Calculated properties

With r2SCAN, we obtain for a (31-1) slab of monoclinic Ho2C2Se (C2/c) an electron work function of 2.98 eV.

With r2SCAN, we obtain for orthorhombic calcium thulium sulfide (CaTm2S4) (Pnma) (remark: 4f moments left out) a net magnetization of 0.00 Bohr magnetons per atom.

Calculations on ScCrC2 (Pnma) with r2SCAN (remark: the magnetic order is undecided) yield a maximum local magnetic moment of 0.31 μ_B, a magnetisation μ0M of 0.09 T, a spin polarization ratio at the Fermi energy (absolute value) of 31 % and an energy change from FM to the most stable non-FM ordering of 2 meV per magnetic atom.

Calculations on orthorhombic Hf3SbN (Cmcm) with HSE06 yield a theoretical energy band gap of 0.00 eV.

Calculations on MgV2O5 (Cmcm) (start: r²SCAN) with G₀W₀@r2SCAN yield a r2SCAN+G0W0 band gap of 3.55 eV, a minimum spin-conserving direct band gap (r2SCAN+G0W0) of 3.57 eV, a CBM spin splitting (G0W0, r²SCAN starting point) of 0.00 eV and an energy separation between the spin-up and spin-down valence band maxima in single-shot GW starting from r2SCAN of 0.00 eV.

Calculations on trigonal strontium tantalum oxide (Sr4Ta2O9) (P-3c1) with r2SCAN yield a theoretical energy band gap of 4.71 eV. When Sr4Ta2O9 (cubic) is measured, the band gap is 4.81 eV (powder).

With r2SCAN, we obtain for orthorhombic Ta-Ir-Zn compound TaIrZn (Cmcm) a ρ of 16.05 g cm⁻³, a decomposition energy (negative if stable) of 178 meV atom⁻¹, a cohesive energy (E_coh) of 5.85 eV per atom and an electronic density of states at the Fermi level N(EF) of 0.75 per eV per atom.

With r2SCAN, we obtain for a (102) slab of tetragonal vanadium iron germanide (V2FeGe) (P4_2/mmc) an electron work function of 4.43 eV.